Simulation summary

r2SCAN predicts that Ca at a substitutional site (Ca$_{\mathrm{Au}}$) in face-centered cubic Au (3.7% Ca) has a density of electronic states g(E) within roughly 0.4 eV on either side of the Fermi level of 0.301 states/eV per atom.
HSE06 predicts that Au substituting for Pd (next to 8 Pd and 4 Ta) in TaPd7 in C2/m (1 in 28) has a density of electronic states g(E) within roughly 0.4 eV on either side of the Fermi level of 0.313 states/eV per atom.
WC gives CaPdIn in P31m a density of electronic states g(E) within roughly 0.4 eV on either side of the Fermi level of 0.491 states/eV per atom.
r²SCAN+D3(BJ) gives a H atom occupying an O lattice site (H$_{\mathrm{O}}$) (4-fold site) in Ca1 Cu2 O3 in Pmmn (16.7% H) a density of electronic states g(E) within roughly 0.4 eV on either side of the Fermi level of 0.227 states/eV per atom.
PBEsol predicts that Al1 Cu2 Pt4 Ru1 in P4/mmm has a density of electronic states g(E) within roughly 0.4 eV on either side of the Fermi level of 0.938 states/eV per atom.
r2SCAN gives neutral Mg on the Cu site (Mg$_{\mathrm{Cu}}$) (14-fold site) in Cu4 Mg5 Rh1 in P4/mmm (40-atom cell) a density of electronic states g(E) within roughly 0.4 eV on either side of the Fermi level of 0.293 states/eV per atom.
AM05 gives a neutral Sn-on-Ti antisite (next to 1 Sn and 11 Ti) in Ti8Sn in I4/mmm (27-atom cell) a density of electronic states g(E) within roughly 0.4 eV on either side of the Fermi level of 1.301 states/eV per atom.
AM05 gives Re5 Ta2 in C2/m a density of electronic states g(E) within roughly 0.4 eV on either side of the Fermi level of 0.723 states/eV per atom.